β-Si3N4(0001) surface with 6.0 NH2 and 6.0 NH groups per nm², C atom (in C5HF6O2, which has no bond to the surface; bonded to O and 2 C; one of 2 alike) of reacted hexafluoroacetylacetone (enol) (split into C5HF6O2 (with no bond to the surface) and H (on N)), coverage 0.67 per nm² | r²SCAN ΔSCF on r²SCAN+rVV10 geometries (remark: not checked against measurements; other products may be lower) | initial-state part of the C 1s shift (relative to C bonded to O and 2 C in gaseous Hhfac, a mean over 2 such atoms) -2.40 eV
adsorbate-free Ru(0001), C atom (in C6H14NSi; bonded to 3 H and C; one of 4 alike) of reacted SiH3(NiPr2) (split into C6H14NSi (on Ru) and 3 × H (on Ru)), coverage 0.99 per nm² | r²SCAN ΔSCF on r²SCAN+rVV10 geometries (remark: not checked against measurements; other products may be lower) | initial-state contribution to the C 1s core-level shift relative to C bonded to 3 H and C in gas-phase SiH3(NiPr2) (work function of the adsorbate-free surface added) 0.83 eV
(111)-oriented TiN with one NH on every N site of the next growth layer, C atom (in C4H10AlO; bonded to 3 H and C; one of 2 alike) of the adsorbed product of the step N-H* + AlMe2(OiPr) → N-AlMe(OiPr)* + CH4, coverage 1.08 per nm² | r²SCAN ΔSCF on r²SCAN+rVV10 geometries (remark: not checked against measurements; an idealized termination; the product may have lower forms) | initial-state part of the C 1s shift (relative to C bonded to 3 H and C in gaseous AlMe2(OiPr), after adding the adsorbate-free surface's work function) -0.79 eV
clean (001)-oriented C54 TiSi2 surface, C atom (bonded to H, N and 2 C; one of 2 alike) of intact adsorbed SiH3(NiPr2), coverage 0.64 per nm² | r²SCAN ΔSCF on r²SCAN+rVV10 geometries (remark: not checked against measurements; the thin slab distorts; the surface is metastable, as it has a lower form; a bond of the surface opens) | initial-state part of the C 1s shift (relative to C bonded to H, N and 2 C in gaseous SiH3(NiPr2), after adding the adsorbate-free surface's work function) 0.01 eV
F-terminated amorphous Al2O3 (7.2 F nm⁻²), C atom (in CF; bonded to F, and to O and Al of the surface) of reacted CF2 (split into CF (on Al and O) and F (on Al)), coverage 0.90 per nm² | r²SCAN ΔSCF on r²SCAN+rVV10 geometries (remark: not checked against measurements; one small patch, and a learned potential made the glass; the surface is metastable, as it has a lower form; other products may be lower) | C 1s BE shift, initial-state part (reference: C bonded to 2 F in gas-phase CF2) 0.33 eV
bare anatase TiO2(101), C atom (in C5HF6O2; bonded to O and 2 C; one of 2 alike) of reacted hexafluoroacetylacetone (enol) (split into C5HF6O2 (on Ti) and H (on O)), coverage 0.86 per nm² | r²SCAN ΔSCF on r²SCAN+rVV10 geometries (remark: not checked against measurements; other products may be lower) | initial-state part of the C 1s shift (relative to C bonded to O and 2 C in gaseous Hhfac, a mean over 2 such atoms) 0.06 eV
adsorbate-free Mo(110), C atom (in C2H6NSi; bonded to 3 H and N; one of 2 alike) of reacted SiH3(NMe2) (split into C2H6NSi (on Mo) and 3 × H (on Mo)), coverage 0.89 per nm² | r²SCAN ΔSCF on r²SCAN+rVV10 geometries (remark: not checked against measurements; other products may be lower) | initial-state part of the C 1s shift (relative to C bonded to 3 H and N in gaseous SiH3(NMe2), after adding the adsorbate-free surface's work function) 0.69 eV